First-principles data

| Compound | Symmetry | Case | Theory | Remark | Formation enthalpy [eV] |
|---|---|---|---|---|---|
| Mg<sub>2</sub>TaPd<sub>9</sub> | P4/mmm, #123 | neutral V<sub>Pd</sub> (site 2 of 4), 24-atom cell, from the pure elements | r2SCAN | - | 1.3 |
| YScGa<sub>2</sub>N<sub>4</sub> | P2/m, #10 | neutral F<sub>i</sub>, 32-atom cell, from the pure elements | HSE06 | doubtful: it includes the strain energy of another functional's geometry | -0.2 |
| La<sub>2</sub>Rh<sub>4</sub>CuSn<sub>3</sub> | P-4m2, #115 | neutral Sn<sub>Rh</sub> (site 3 of 3), 30-atom cell, from the pure elements | PBEsol | - | 0.5 |
| Sr4CaAl9 | R-3m | neutral Ca-on-Sr antisite (14-fold site), 28-atom cell, from the pure elements | r2SCAN | - | 0.0 |
| NaPdTl<sub>2</sub>F<sub>6</sub> | I4/mmm, #139 | neutral F<sub>i</sub>, 30-atom cell, from the pure elements | r2SCAN+SOC | doubtful: it includes the strain energy of another functional's geometry | -1.3 |
| Ti<sub>2</sub>AlSn | P4/mmm, #123 | neutral Al<sub>i</sub>, 32-atom cell, from the pure elements | r2SCAN-L | doubtful: it includes the strain energy of another functional's geometry | 3.2 |
| BaAgZn2 | R-3m | neutral Zn-on-Ag antisite, 32-atom cell, from the pure elements | MACE-MPA-0 (machine-learned potential) | - | 0.0 |
| Ba<sub>2</sub>CaPt<sub>7</sub>B<sub>2</sub> | C2/m, #12 | neutral V<sub>Pt</sub> (12-fold site), 36-atom cell, from the pure elements | r2SCAN | - | 1.7 |
| Al$_3$Cu$_3$NbTa | P4mm, no. 99 | neutral point defect Al$_{\mathrm{Nb}}$, 32-atom host supercell, chemical potentials taken from the elemental phases | vdW-DF2 | - | -0.4 |
| Ca<sub>2</sub>AgIn<sub>5</sub> | I4/mmm, #139 | neutral V<sub>In</sub> (next to 4 Ca and 8 In), 32-atom cell, from the pure elements | LDA | doubtful: it includes the strain energy of another functional's geometry | 1.1 |
| MgLu<sub>2</sub>TiO<sub>6</sub> | P2<sub>1</sub>/c, #14 | neutral Li<sub>i</sub>, 40-atom cell, from the pure elements | HSE06 | doubtful: it includes the strain energy of another functional's geometry | 1.2 |
| Sc<sub>3</sub>AlO<sub>6</sub> | C2/m, #12 | neutral V<sub>O</sub> (3-fold site), 40-atom cell, from the pure elements | HSE06 | doubtful: it includes the strain energy of another functional's geometry | 6.5 |
| MgY<sub>2</sub>GeO<sub>6</sub> | R-3, #148 | neutral Ge<sub>Mg</sub>, 40-atom cell, from the pure elements | LDA | doubtful: it includes the strain energy of another functional's geometry | 5.0 |
| ZnNbF<sub>6</sub> | P312, #149 | neutral H<sub>i</sub>, 24-atom cell, from the pure elements | AM05 | doubtful: it includes the strain energy of another functional's geometry | 0.6 |
| PuPt | Cmcm, #63 | neutral V<sub>Pu</sub>, 24-atom cell, Pt-rich | PBEsol | - | 1.4 |
| CsRbLa<sub>2</sub>O<sub>4</sub> | P-6m2, #187 | neutral V<sub>Cs</sub>, 32-atom cell, from the pure elements | r2SCAN+D4 | - | 3.3 |
| NiC2N2S2 | C2/m | neutral C interstitial, 42-atom cell, from the pure elements | rVV10 | - | 2.0 |
| BaPt<sub>2</sub>Au<sub>3</sub> | P6/mmm, #191 | neutral V<sub>Ba</sub>, 36-atom cell, from the pure elements | rMS-RPBEl | doubtful: it includes the strain energy of another functional's geometry | 4.6 |
| ZrPdAs | P31m, #157 | neutral As<sub>Pd</sub>, 27-atom cell, from the pure elements | PET-OMat-S (machine-learned potential) | - | 1.5 |
| V<sub>5</sub>Al<sub>2</sub>C<sub>3</sub> | R-3m, #166 | neutral C<sub>i</sub>, 40-atom cell, from the pure elements | PBEsol | - | 2.0 |
| Hg<sub>3</sub>Zn<sub>3</sub>S<sub>2</sub>Se<sub>4</sub> | P3m1, #156 | neutral Hg<sub>Zn</sub> (site 3 of 3), 48-atom cell, from the pure elements | HSE06 | - | 1.2 |
| AgInTe<sub>2</sub> (silver indium ditelluride) | P-4m2, #115 | neutral V<sub>Ag</sub>, 32-atom cell, from the pure elements | r2SCAN | - | 0.6 |
| In3GaSe2S2 | Cm | neutral In vacancy (next to 1 Ga, 1 S and 2 Se), 24-atom cell, from the pure elements | HSE06+D3(BJ) | doubtful: it includes the strain energy of another functional's geometry | 3.6 |
| In<sub>3</sub>GaAl<sub>2</sub>As<sub>6</sub> | Cm, #8 | neutral Ga<sub>Al</sub> (site 1 of 2), 36-atom cell, from the pure elements | PBEsol | - | 0.3 |
| NbRh2Cu | P4/mmm | neutral B interstitial, 32-atom cell, from the pure elements | r2SCAN | - | 1.1 |
| Ca<sub>2</sub>Cu<sub>4</sub>Si<sub>3</sub>P | P4mm, #99 | neutral Cu<sub>Si</sub> (site 3 of 3), 40-atom cell, from the pure elements | PBEsol | - | 1.1 |
| V<sub>5</sub>Ga<sub>2</sub>Si | Fmmm, #69 | neutral v<sub>Ga</sub>, 32-atom cell, from the pure elements | PBEsol | - | 2.1 |
| ZrPd<sub>6</sub>Au<sub>2</sub> | C2/m, #12 | neutral V<sub>Zr</sub>, 36-atom cell, from the pure elements | r2SCAN | - | 4.4 |
| In2Al2AsSb3 | P3m1 | neutral Sb-on-In antisite (next to 4 Sb), 32-atom cell, from the pure elements | vdW-DF2 | doubtful: it includes the strain energy of another functional's geometry | 1.4 |
| In<sub>4</sub>Ga<sub>3</sub>Sb<sub>7</sub> | I-4m2, #119 | neutral Ga<sub>i</sub>, 28-atom cell, from the pure elements | r2SCAN | - | 1.9 |
| Y<sub>2</sub>PtCu<sub>4</sub>Ga<sub>3</sub> | P-4m2, #115 | neutral Ga<sub>Y</sub>, 30-atom cell, from the pure elements | r2SCAN+SOC | doubtful: it includes the strain energy of another functional's geometry | 3.1 |
| SrAl3Si | I4mm | neutral Si vacancy, 45-atom cell, from the pure elements | HSE06 | doubtful: it includes the strain energy of another functional's geometry | 0.9 |